Calculated properties

Crystal, Symmetry, Theory, Magnitude of the Ru quadrupole coupling constant [MHz], Highest-frequency Ru NQR line [MHz]
K2NiF4-type Ba2RuO4, "I4/mmm, #139", DFT-r2SCAN, 67.9, 20.4